DFT results

Within PET-OMat-S (machine-learned potential), Al2SeS [Pmn21] (+1.6% uniaxial strain along [100], other dimensions held) is found to have an energy relative to the unstrained cell of 1.639 meV/atom and a uniaxial stress, positive in tension of 1.284 GPa.

ordered Sc$_{0.6}$In$_{0.4}$N [I4/mmm] (+1.5% isotropic strain within the (001) plane) was studied in PET-MAD-S 1.6 (machine-learned potential), where its energy relative to the unstrained cell equals 5.584 meV/atom and its mean in-plane stress, positive in tension equals 4.853 GPa.

A sheet of HfSnS2Se2 (+1.5% biaxial strain in its plane) was studied in CHGNet 0.3.0 (machine-learned potential), where its energy relative to the unstrained cell equals 1.814 meV/atom and its mean in-plane stress, positive in tension equals 0.466 N/m.

Within EAM (force field), Fe2Pt3Pd3 [P4mm] (-1.5% biaxial strain in the (001) plane) is found to have an energy relative to the unstrained cell of 4.497 meV/atom and a mean in-plane stress, positive in tension of -3.510 GPa.

Within PET-OMat-S (machine-learned potential), SiO2 [Fd-3m] (+1.2% uniaxial strain along [001]) is found to have an energy relative to the unstrained cell of 0.676 meV/atom and a uniaxial stress, positive in tension of 1.041 GPa.

rock salt HfN (+2.4% isotropic strain within the (111) plane) was studied in PET-OMat-S (machine-learned potential), where its energy relative to the unstrained cell equals 16.44 meV/atom and its mean in-plane stress, positive in tension equals 9.370 GPa.

WGeSi [Cmcm] (-1.6% uniaxial strain along [100]) was studied in PET-OMAD-S (machine-learned potential), where its energy relative to the unstrained cell equals 4.655 meV/atom and its uniaxial stress, positive in tension equals -6.684 GPa.

Ba4SrZr5O15 [Cmmm] (+1.5% biaxial strain in the (001) plane) was studied in rigid-ion Morse (force field), where its energy relative to the unstrained cell equals 8.302 meV/atom and its mean in-plane stress, positive in tension equals 5.788 GPa.

HfSi2N4 [R3m] (-3% biaxial strain in the (11-20) plane) was studied in MACE-MPA-0 (machine-learned potential), where its energy relative to the unstrained cell equals 15.90 meV/atom and its mean in-plane stress, positive in tension equals -8.121 GPa.

Within PET-OMat-S (machine-learned potential), MoAg [Cmmm] ((001) biaxial strain, ε$_∥$ = +1.6%, ε$_⊥$ = 0) is found to have an energy relative to the unstrained cell of 9.808 meV/atom and a mean in-plane stress, positive in tension of 5.738 GPa.

Within MACE-MPA-0 (machine-learned potential), Cd3Ga2SnO8 [Cm] (+2% biaxial strain in the (100) plane) is found to have an energy relative to the unstrained cell of 5.811 meV/atom and a mean in-plane stress, positive in tension of 3.358 GPa.

CdZnMo$_2$O$_8$ [P2] (-0.8% isotropic strain within the (100) plane) was studied in PBEsol, where its energy relative to the unstrained cell equals 1.216 meV/atom and its mean in-plane stress, positive in tension equals -1.544 GPa.

Within PBE, Al$_2$In$_2$BiAs$_2$Sb [Pmm2] (-1% [010] uniaxial strain) is found to have an energy relative to the unstrained cell of 0.524 meV/atom and a uniaxial stress, positive in tension of -0.510 GPa.

Within PBEsol, Cd3F2Br4 [I4/mmm] (+2.4% biaxial strain in the (001) plane) is found to have an energy relative to the unstrained cell of 6.403 meV/atom and a mean in-plane stress, positive in tension of 1.363 GPa.

GaInAsSb [P3m1] (-0.75% isotropic strain within the (0001) plane) was studied in PET-OMAD-S (machine-learned potential), where its energy relative to the unstrained cell equals 1.050 meV/atom and its mean in-plane stress, positive in tension equals -0.778 GPa.

4H-SrMnO$_3$ (-1.5% isotropic strain within the (0001) plane) was studied in CHGNet 0.3.0 (machine-learned potential) (remark: not the ground state), where its energy relative to the unstrained cell equals 3.462 meV/atom and its mean in-plane stress, positive in tension equals -3.135 GPa.

AuNiPdSn [P3m1] (-2% isotropic strain within the (11$\bar{2}$0) plane) was studied in PBEsol (remark: doubtful), where its energy relative to the unstrained cell equals 4.435 meV/atom.

rock salt AgCl (-3% isotropic strain within the (110) plane) was studied in GFN1-xTB (tight binding), where its energy relative to the unstrained cell equals 6.252 meV/atom and its mean in-plane stress, positive in tension equals -1.550 GPa.

Within SevenNet-0+D3(BJ) (machine-learned potential), Ba2ZrTiO6 [Fm-3m] (-1.2% uniaxial strain along [001]) is found to have an energy relative to the unstrained cell of 1.568 meV/atom and a uniaxial stress, positive in tension of -3.038 GPa.

Sn4S3Se2Te3 [Pm] (-3.6% uniaxial strain along [010]) was studied in optB86b-vdW (remark: doubtful: it includes the strain energy of another functional's geometry), where its energy relative to the unstrained cell equals 7.486 meV/atom.

Within PET-OMAD-S (machine-learned potential), Be$_3$La$_2$P$_4$ [P$\bar{6}$m2] (-0.75% isotropic strain within the (0001) plane) is found to have an energy relative to the unstrained cell of 0.666 meV/atom and a mean in-plane stress, positive in tension of -0.703 GPa.

TiW$_2$MoS$_8$ [P3m1] (-3% [11$\bar{2}$0] uniaxial strain) was studied in GFN1-xTB (tight binding), where its energy relative to the unstrained cell equals 8.295 meV/atom and its uniaxial stress, positive in tension equals -5.405 GPa.

Within EAM (force field), Fe2Co3Ni3 [Pmc21] (+1.8% shear strain between [001] and [010]) is found to have an energy relative to the unstrained cell of 0.244 meV/atom and a shear stress of 0.454 GPa.

Within MACE-MPA-0 (machine-learned potential), In$_2$Ga$_3$P$_2$As$_3$ [Cm] (+1.5% isotropic strain within the (010) plane) is found to have an energy relative to the unstrained cell of 4.281 meV/atom and a mean in-plane stress, positive in tension of 1.817 GPa.

Mg2ZnO3 [P-3m1] (-2.4% uniaxial strain along [0001]) was studied in rigid-ion Morse (force field), where its energy relative to the unstrained cell equals 4.608 meV/atom and its uniaxial stress, positive in tension equals -6.466 GPa.

Within PET-MAD-S 1.6+D3(BJ) (machine-learned potential), Mg$_2$SO [P4/mmm] (+1% isotropic strain within the (001) plane) is found to have an energy relative to the unstrained cell of 1.850 meV/atom and a mean in-plane stress, positive in tension of 2.148 GPa.

ordered In$_{0.75}$Ga$_{0.25}$Te [I422] (+3% isotropic strain within the (110) plane) was studied in PET-MAD-S 1.6 (machine-learned potential), where its energy relative to the unstrained cell equals 8.507 meV/atom and its mean in-plane stress, positive in tension equals 1.339 GPa.

Within PET-MAD-S 1.6 (machine-learned potential), NbP [I41md] (-0.75% biaxial strain in the (110) plane) is found to have an energy relative to the unstrained cell of 2.254 meV/atom and a mean in-plane stress, positive in tension of -2.988 GPa.

zinc blende InP [F$\bar{4}$3m] (-0.5% [110] uniaxial strain) was studied in Vashishta (force field), where its energy relative to the unstrained cell equals 0.165 meV/atom and its uniaxial stress, positive in tension equals -0.420 GPa.

GeTiO4 [P-3m1] (+0.75% uniaxial strain along [11-20]) was studied in MACE-MPA-0 (machine-learned potential), where its energy relative to the unstrained cell equals 0.215 meV/atom and its uniaxial stress, positive in tension equals 0.394 GPa.

ordered In$_{1.5}$Ga$_{0.5}$O$_3$ [R3] (+0.8% isotropic strain within the (10$\bar{1}$0) plane) was studied in CHGNet 0.3.0 (machine-learned potential), where its energy relative to the unstrained cell equals 0.874 meV/atom and its mean in-plane stress, positive in tension equals 1.480 GPa.

Within revPBE, Al$_8$AsP$_3$Sb$_4$ [R3m] (+3% [11$\bar{2}$0] uniaxial strain) (remark: doubtful: it includes the strain energy of another functional's geometry) is found to have an energy relative to the unstrained cell of 0.799 meV/atom.